formula, system, theory, remark, "E_B(Mo 3d5/2) (E_F = 0, calibrated to one experimental line) [eV]", E_B(Mo 3d5/2) − E_B(substrate Mo 3d5/2) [eV]
"Mo(110), with half a layer of O in threefold hollows (2×1)", "surface Mo atom (bonded to O and 10 Mo, and to C of the adsorbate; 1.1 Å below the adsorbate-free surface's top heavy atom) beside intact adsorbed tricarbonyl(1,3-cyclohexadiene)ruthenium, coverage 0.89 per nm²", PBEsol ΔSCF on r2SCAN+rVV10 geometries, "its lab check passed, but had no case like this; a bond of the surface opens", 227.88, -0.01